DFT results

1. ordered MgSe0.5Te0.5 (No. 166): PBEsol elastic stiffness c13 32.60 GPa, elastic stiffness c33 103.6 GPa, elastic stiffness c44 38.53 GPa, polycrystalline Poisson's ratio ν (Hill average) 0.229, polycrystalline P-wave velocity 4.791 km s⁻¹, v_t (polycrystal) 2.841 km s⁻¹
2. Ti2Ir3Al (No. 123): r2SCAN heat of formation -1.0 eV per atom
3. Ba3Tl2O5Se (P4/mmm): LAK (remark: doubtful: it includes the strain energy of another functional's geometry) heat of formation -1.8 eV per atom
4. TiTaNbIr (F-43m): r2SCAN+SOC density of states within about 0.2 eV of the Fermi energy 0.729 states/eV per atom, Fermi-surface average of v_F 3.624 10⁵ m/s